DFT results

crystal & space group & system & functional & remark & principal ²⁷Al hyperfine value (smallest in size) [MHz] & principal ²⁷Al hyperfine value (middle in size) [MHz] & principal ²⁷Al hyperfine value (largest in size) [MHz] \\
\hline
sapphire (Al2O3) & - & interstitial Fe, charge +1, spin 3/2, about Ci symmetry, nucleus: Al with 6 O at 1.84 to 1.97 Å, 3.68 Å from the atom with the most spin, mean of 2 alike & HSE06 & the isotropic part lacks core polarization & 0.99 & 1.11 & 2.44 \\
wurtzite AlN & P63mc & Al on N's site, charge +3, spin 1/2, about C1 symmetry, nucleus: Al with 3 N at 1.83 to 1.87 Å and 1 Al at 2.54 Å, 2.54 Å from the atom with the most spin & HSE06 & this charge is never the stable one; the isotropic part lacks core polarization & 88.0 & 88.5 & 124 \\